Within r²SCAN with a full core hole, an O atom (neighbours Ga at 1.81 Å (which has 4 O), Zn at 2.00 Å (5 O), In at 2.15 Å (6 O), In at 2.51 Å (6 O)) in amorphous oxide with a metal composition of In:Ga:Zn = 2:2:1 (melt-quench model no. 8, without defects, 1 eV smearing, energy calibration from the experimental ZnO peak position) (remark: such values missed their lab check; a learned potential made the glass) is found to have an onset of the O K-edge absorption (where the cross-section reaches 0.25 Mb) of 532.09 eV, a centroid of the O K-edge absorption (over 528 to 548 eV) of 538.73 eV, a peak energy of the O K-edge absorption (1st of 3 peaks) of 534.5 eV, a peak energy of the O K-edge absorption (2nd of 3 peaks) of 538.4 eV and a peak energy of the O K-edge absorption (3rd of 3 peaks) of 542.0 eV.
Within G0W0@ωB97X-D3(BJ)//ωB97X-D3(BJ), gaseous HfCpF2 (name: (cyclopentadienyl)difluorohafnium) (remark: not checked against measurements) is found to have a binding energy of occupied level 1 (counted from the highest, with levels of like energy grouped) of 6.7 eV, a binding energy of occupied level 2 (counted from the highest, with levels of like energy grouped) of 9.7 eV, a binding energy of occupied level 3 (counted from the highest, with levels of like energy grouped) of 9.9 eV, a binding energy of occupied level 4 (counted from the highest, with levels of like energy grouped) of 13.8 eV, a binding energy of occupied level 5 (counted from the highest, with levels of like energy grouped) of 13.8 eV and a binding energy of occupied level 6 (counted from the highest, with levels of like energy grouped) of 14.0 eV.